Computed values

1. Co₃₄Ga₃₃Zr₃ (P4/m): r2SCAN meta-GGA formation enthalpy -0.2 eV atom⁻¹
2. Mn3Si (I4/mmm): r2SCANh net spin moment 0.8 Bohr magnetons per atom